First-principles data

formula; space group; case; functional; remark; result
MnAg3Se4 (100) surface; I-42m; thickness t = 8.8 Å; r2SCAN+rVV10; -; magnetic moment 0.26 μB/atom
SnSi2N4; Pm; -; MACE-MPA-0 (machine-learned potential); -; elastic Debye temperature 556.3 K
Sc3HfCu2; P4/mmm; neutral Sc vacancy (8-fold site), 24-atom cell, from the pure elements; r²SCAN; doubtful; formation energy 2.60 eV
ordered Ba2Si0.5Ge0.5 (11-20) surface; R-3m; thickness t = 11.1 Å; HSE; -; theoretical smallest direct gap 0.368 eV
Pt4Cu3Al3 (11-20) surface; P3m1; thickness t = 8.3 Å; r²SCAN; -; surface energy 1.46 J/m2
Ca2PdO4; Fd-3m; -; MACE-MPA-0 (machine-learned potential); -; highest zone-centre vibration of the computed cell 528.2 cm⁻¹
Pd6AuZn2; -; (010) thin film, thickness ≈ 11 Å, indexed as {001} in the underlying tetragonal cell; GGA-PBEsol; -; "lattice constant a 3.981 Å; lattice constant b 12.00 Å; mean distance to the nearest neighbour 2.641 Å; height between the outermost atoms 9.128 Å"
Y8FeGa2 (110) surface; C2/m; thickness t = 9.5 Å; LDA; -; density of states within about 0.2 eV of the Fermi level 1.285 states/eV per atom